Computed values

Formula	Symmetry	System	Theory	Remark	Result
rock salt TmSb	-	-	GGA-PBEsol	-	density of electronic states g(E) within roughly 0.2 eV on either side of the Fermi level 5.005 states/eV per atom; Fermi velocity averaged over the Fermi surface 0.802 10⁵ m/s; spin polarization near the Fermi level -88.13 %; maximum local spin moment 1.455 Bohr magnetons
V8Ni(100)	I4/mmm, tetragonal	8.7 Å thick film	GGA-PBEsol	doubtful: the cells may be in different spin or electronic states, so their differences needn't come from the stated change	density of electronic states g(E) within roughly 0.2 eV on either side of the Fermi level 1.456 states/eV per atom